Calculated properties

Ti6AlSn in #123 by DFT (r2SCAN) -> volume 17 Å³ per atom